DFT results

Task: estimate the PBEsol result for GaInP2 [P3m1].
Answer: compression modulus 73 GPa

Task: estimate the EAM (force field) result for D022 TiAl3 (external pressure of 3 GPa) (remark: doubtful: it relaxed to a cell whose proportions differ from the given one's by over 8%).
Answer: lowest zone-center optical phonon frequency (negative if imaginary) 233.8 cm^-1